Calculated properties

| Compound | Symmetry | System | Theory | Remark | Result |
|---|---|---|---|---|---|
| the reaction HCOOH* → HCO* + OH* on Rh(111) precovered with 1.3 (Cp) per nm² | - | 1.57 nm² cell | r2SCAN+rVV10//rev-vdW-DF2 | not checked against measurements; the slab's lower magnetic state isn't used | reaction energy (each species adsorbed separately) -0.33 eV |
| RhSi | Pnma | one Cl atom captured by the Rh monovacancy, Cl coordination: 4 Si + 1 Rh | PBEsol on rescaled r2SCAN geometries | not checked against measurements | binding energy of interstitial Cl to the vacancy (positive if they attract, without zero-point energy) 3.80 eV; binding energy of interstitial Cl to the vacancy (positive if they attract, with zero-point energy from r2SCAN) 3.80 eV |
| a single Zr adatom at an A step (with a square microfacet) of Re(0001) | - | - | transition-state theory on PBEsol with r2SCAN+rVV10's prefactor | the same calculation in r2SCAN+rVV10 missed its lab check on barriers; only a scale, as the barrier is under 3 kT | rate per path of hopping on the terrace (250 °C) 1.1e+11 s⁻¹; rate per path of hopping on the terrace (400 °C) 2.1e+11 s⁻¹ |
| FeSi-type RuSi | P213 | interstitial Pt | HSE | this charge state isn't settled | distance from the Pt atom to its nearest neighbour, Si (charge +3) 2.18 Å |
| amorphous oxide with a metal composition of In:Ga:Zn = 1:4:1 | - | O atom (bonded to 3 Ga; 3.40 Å from the defect) at an O vacancy (charge 0; the missing O was bonded to 1 In and 2 Ga; nearest metals Ga at 1.8 Å, In at 1.8 Å, Ga at 2.6 Å, Ga at 3.3 Å and Ga at 3.3 Å) | HSE06 on r2SCAN geometries | such values missed their lab check; a learned potential made the glass | quadrupole coupling C_Q of ¹⁷O 4.24 MHz |
| B1 MgO | - | defect pair of an Al-for-Mg substitution and a H interstitial defect, charge +1, spin 1/2, about Cs symmetry, nucleus: O with 1 H at 1.91 Å and 6 Mg at 2.06 to 2.18 Å, 1.91 Å from the atom with the most spin, mean of 2 alike | r2SCAN on HSE06 geometries | this charge is never the stable one | quadrupole coupling eQVzz/h of ¹⁷O -0.70 MHz; net spin on the atom (in its Voronoi cell) 0.129 electrons |
| GaN (10$\bar{1}$0) slab with every top Ga bonded to one OH and every top N to one H, plus 6.1 adsorbed HCl per nm² | - | A = 0.99 nm² per surface cell | r2SCAN+rVV10 | a rebuilt layer, which a real surface needn't reach | highest occupied level of the slab's upper half (relative to vacuum) -7.26 eV; lowest unoccupied level of the slab's upper half (relative to vacuum) -4.69 eV |
| corundum (Al$_2$O$_3$) | - | defect pair of a Si-for-Al substitution and a Si-for-Al substitution, charge -2, C3 symmetry, local vibrational mode: the highest of 2, 2-fold degenerate | PBEsol at r2SCAN's lattice | its lab check passed, but had no case like this | harmonic wavenumber 954 cm-1 |